Ta3CrAl2C2 in P3m1 was studied in DFT-r2SCAN, where its CIE 1976 lightness equals 75, its CIELAB red-green coordinate a* equals 2, its b* equals 5 and its CIELAB chroma C* equals 5.

Within DFT-r2SCAN, La2Ag3Zn4Al in P-4m2 is found to have a CIE 1976 lightness of 81, a CIELAB red-green coordinate a* of -2, a b* of 5 and a CIELAB chroma C* of 5.

Within DFT-r2SCAN, GaCr5 in Cmmm, orthorhombic is found to have a CIE 1976 lightness of 75, a CIELAB red-green coordinate a* of 2, a b* of -1 and a CIELAB chroma C* of 2.

Within DFT-r2SCAN, Pt3Mo5 in Cmmm, orthorhombic is found to have a CIE 1976 lightness of 84, a CIELAB red-green coordinate a* of 0.00, a b* of 2 and a CIELAB chroma C* of 2.

CrRh2Ge in Fm-3m, cubic was studied in DFT-r2SCAN, where its CIE 1976 lightness equals 76, its CIELAB red-green coordinate a* equals -4, its b* equals 0.00 and its CIELAB chroma C* equals 4.

Ba2Nb5O9 in P4/mmm was studied in DFT-r2SCAN, where its CIE 1976 lightness equals 64, its CIELAB red-green coordinate a* equals -1, its b* equals 14 and its CIELAB chroma C* equals 14.

Within DFT-r2SCAN, ZnAs in Cm, monoclinic is found to have a CIE 1976 lightness of 72, a CIELAB red-green coordinate a* of -3, a b* of 0.00 and a CIELAB chroma C* of 3.

Within DFT-r2SCAN, Ga4Cu5Sr2 in Fmmm, orthorhombic is found to have a CIE 1976 lightness of 81, a CIELAB red-green coordinate a* of 0.00, a b* of 5 and a CIELAB chroma C* of 5.